Simulation summary

cubic AlBiSr$_{2}$O$_{6}$ (Fm$\bar{3}$m), V$_{\mathrm{O}}^{0}$ defect / DFT-r2SCAN / change of the net moment by a vacancy 0.00 μB
MnRh2Hg (P21/m) / DFT-r2SCAN / formation energy -0.13 eV per atom
orthorhombic GdGaO$_{3}$ (gadolinium orthogallate) (Pnma), (010) slab, against: GaN / band alignment (HSE06, as a correction to r2SCAN) (remark: about 0.7 eV less on a face of like energy) / barrier for holes from GaN by HSE06 1.30 eV
LiIn2Ga2As3Se2 (I-4m2) / r2SCAN+rVV10 / magnetic moment 0.00 μB per atom
trigonal ZnSnN$_{2}$ (zinc tin nitride) (P31m) / r2SCAN+rVV10 / volume 13.4 Å³ per atom
monoclinic Zr$_{2}$InTl$_{3}$O$_{10}$ (P2$_{1}$/m) / DFT-r2SCAN / volume 13.6 Å³ per atom
orthorhombic CuTmBaS$_{3}$ (Pnma) / DFT-r2SCAN / bulk modulus 57 GPa
orthorhombic Al$_{2}$MnGeN$_{4}$ (Pmn2$_{1}$) / DFT-r2SCAN / density 4.42 g/cm³ / energy above competing phases 28 meV/atom / cohesive energy 5.17 eV/atom
CoNiSi2 (R3) / DFT-r2SCAN / volume 10.8 Å³ per atom
monoclinic Sn$_{2}$Cu$_{5}$S$_{7}$ (C2) / DFT-r2SCAN / shear modulus 29 GPa / Young's modulus 78 GPa
orthorhombic Pd$_{3}$Si (Pnma) / DFT-PBEsol / formation energy -0.65 eV per atom; vs measured: formation enthalpy -253 kJ/mol (298 K)
monoclinic MoW$_{17}$TaS$_{35}$ (Cm) / optB86b-vdW / calculated band gap 0.32 eV